1. bare monoclinic HfO$_2$($\bar{1}$11) substrate, ordered monolayer of the thiol C7H8S (R-SH → RS* + H*, R = benzyl, H* on a surface anion), 1-molecule cell, 2.29 molecules/nm²: rev-vdW-DF2 (remark: this kind of calculation missed its lab check; such changes were mostly too negative) vacuum level shift ΔE$_{vac}$ on coating, excluding band bending -0.59 eV